Computed values

Na2SnWO6 in R-3, #148, ε_biax = -0.75% in the (0001) plane by PBEsol => strain energy 1.294 meV atom⁻¹, average in-plane normal stress (+ tensile, − compressive) -2.129 GPa